DFT results

formula; symmetry; method; remark; result; lab value
Sc₅SbTe₄; I4/m, tetragonal; DFT (r2SCAN); -; "net transport spin polarization along the majority-spin direction 0.00 %; smallest principal plasma frequency 4.11 eV; maximum directional plasma frequency ω_p,max 4.53 eV; ρλ product 14.3 10⁻¹⁶ Ω m²; (ρλ)_min (best transport axis) 13.2 10⁻¹⁶ Ω m²; resistivity times electron mean free path along the axis where the product is largest 14.9 10⁻¹⁶ Ω m²"; -
Hf₂ZrPb; Cmcm, orthorhombic; DFT (r2SCAN); -; "density 11.63 g/cm3; energy above the convex hull of competing phases -22 meV per atom; atomization energy per atom 5.52 eV per atom; density of states at the Fermi level 0.50 per eV per atom"; -
(321) Os₃Ge₇ surface; Im-3m, cubic; DFT (r2SCAN); -; surface energy 1.35 J/m2; -
In2SnTe; I-42d; r2SCAN+rVV10; -; calculated electronic band gap 0.09 eV; -
CuGaSeS; I2₁2₁2₁, orthorhombic; DFT (r2SCAN); -; "κ_lat along the a axis at 300 K from the phonon Boltzmann equation in r2SCAN 6.92 W/m-K; lattice thermal conductivity along the b axis at 300 K (BTE, r2SCAN) 7.28 W/m-K; κ_L along c at 300 K (r2SCAN-BTE) 7.13 W/m-K; phonon MFP at 50% of cumulative κ_L at 300 K from the Boltzmann transport equation with r2SCAN 170.3 nm; mean κ_lat at 300 K with no phonon–isotope scattering (r2SCAN phonon BTE) 7.17 W/m-K; fractional four-phonon contribution to the inverse lifetime of heat-carrying phonons at 300 K from Boltzmann transport theory at the r2SCAN level 12.7 %"; -
In₂GeS; I-42d, tetragonal; r2SCAN with spin-orbit coupling; -; signed inversion gap at the r2SCAN level (positive if normal, negative if inverted) 0.40 eV; -
Gd3Y13O24; P1; DFT (r2SCAN); the magnetic order is undecided; magnetic moment per atom 0.17 μ_B/atom; -
KRh₄Sb₁₂; Im-3, cubic; DFT (r2SCAN); -; "rms electron velocity at the Fermi level 2.48 10⁵ m/s; ω_p,a 1.64 eV; ω_p,b 1.64 eV; ω_p (E ∥ c) 1.64 eV"; -
langasite-type BTGS; -; DFT (r2SCAN); -; formation energy per atom -2.91 eV per atom; -
In₃Te₂; P-3m1, trigonal; r2SCAN+rVV10; -; "ω_p,a 3.24 eV; ω_p,b 3.24 eV; ω_p (E ∥ c) 3.16 eV; maximum directional plasma frequency ω_p,max 3.24 eV"; -
SrY2S4; Pnma; DFT (r2SCAN); -; "density 3.79 g/cm3; energy above the convex hull of competing phases -37 meV per atom; atomization energy per atom 5.58 eV per atom"; density 3.82 g/cm³ (orthorhombic, X-ray density)
YHf₃N₄; Cmmm, orthorhombic; DFT (r2SCAN); -; formation energy per atom -1.91 eV per atom; -